Simulation summary

r2SCAN+rVV10 predicts that a surface Ti atom (bonded to 2 H and 9 Ti, and to C of the adsorbate; level with the adsorbate-free surface's top heavy atom) beside reacted SiMe2(NMe2)2 (split into C4H10NSi (on Ti), 2 × H (on Ti) and C2H6N (on Ti)) on clean Ti(0001) surface (surface coverage 0.84 nm⁻²) (remark: other products may be lower) has a shortest bond length Ti-H of 1.93 Å, a longest bond length Ti-H of 2.10 Å, a shortest bond length Ti-Ti of 2.74 Å, a longest bond length Ti-Ti of 3.07 Å and a bond length Ti-C (to the adsorbate) of 2.27 Å.